HSE06 predicts that KTa(BO3)2 (R-3) has a calculated E_g^dir of 5.15 eV and a calculated band gap with SOC of 5.12 eV.